First-principles data

ZnSe; HSE; calculated band gap: 2.47 eV [observed: band gap 2.8 eV (bulk)]
InZrF7 (P2_1/c, monoclinic); r²SCAN; net magnetic moment: 0.00 μB per atom
Fe3PtC (Pm-3m); r²SCAN; volume: 11.5 Å³ per atom
Li2Mg5In2O9 (Cm, monoclinic); r²SCAN+rVV10; volume: 9.8 Å³ per atom
Zr5Ga4Si (Cmcm); r²SCAN; net magnetic moment: 0.00 μB per atom
Ca6SnO8 (P63/mmc); HSE; net magnetic moment: 0.00 μB per atom
orthorhombic CuGeO3, (001) surface, on: cation; r²SCAN; adsorption energy of H2O on a metal or metalloid ion: -0.44 eV; adsorption energy of NH3 on a metal or metalloid ion: -0.49 eV; adsorption energy of H2O on a metal or metalloid ion less that of NH3: 0.06 eV
NH4CdCl3-type RbSnI3; r²SCAN+rVV10; net magnetic moment: 0.00 μB per atom
CsPt4Ge4 (I4/m); r²SCAN; shear modulus: 41 GPa; Young's modulus: 109 GPa
RuOF2 (Cmmm, orthorhombic); HSE; calculated least direct gap: 2.25 eV
YAl4C3N (C2/m, monoclinic); r²SCAN; volume: 12.1 Å³ per atom
Cs2MgCl4 (I4/mmm, tetragonal); r²SCAN+rVV10; shear modulus: 9 GPa; Young's modulus: 23 GPa